formula & space group & system & functional & result \\
\hline
LaYO$_3$ & P3m1 & (11$\bar{2}$0) surface, 3.8 Å film & DFT (PBEsol) & average nearest-neighbor distance 2.160 Å; height difference between the highest and lowest nuclei in the film 2.421 Å; separation of the closest pair of atoms 2.121 Å \\
chalcopyrite BeSiN$_2$ & - & (1 1 0) surface, 10.1 Å film & DFT (PBE) & average nearest-neighbor distance 1.721 Å; height difference between the highest and lowest nuclei in the film 8.772 Å; separation of the closest pair of atoms 1.616 Å \\
Si2As2O & Cmc21 & (010) surface, 6.3 Å film & DFT (PBEsol) & average nearest-neighbor distance 1.951 Å; height difference between the highest and lowest nuclei in the film 3.083 Å; separation of the closest pair of atoms 1.672 Å \\
Cd2ZnS3 & I-4m2 & (100) surface, 4.1 Å film & DFT (PBE) & average nearest-neighbor distance 2.377 Å; height difference between the highest and lowest nuclei in the film 2.385 Å; separation of the closest pair of atoms 2.268 Å \\
SrAg2As2 & P4/nmm & (100) surface, 6.6 Å film & DFT (PBEsol) & average nearest-neighbor distance 2.743 Å; height difference between the highest and lowest nuclei in the film 4.817 Å; separation of the closest pair of atoms 2.556 Å \\
PbSnO$_2$ & Pmm2 & atomically thin sheet, 1 layer & rVV10 & average nearest-neighbor distance 2.253 Å; vertical distance between the top and bottom atoms 2.453 Å; a-axis lattice constant 4.109 Å; b lattice parameter 11.33 Å \\
2H-SnS$_2$ & - & atomically thin sheet, 4 layers & PBE+D3(BJ) & average nearest-neighbor distance 2.580 Å; vertical distance between the top and bottom atoms 20.43 Å; avg. interlayer spacing 5.823 Å \\
RbAu & Pm$\bar{3}$m & (1 1 0) surface, 14.8 Å film & DFT (PBE) & average nearest-neighbor distance 3.590 Å; height difference between the highest and lowest nuclei in the film 11.81 Å; separation of the closest pair of atoms 3.573 Å \\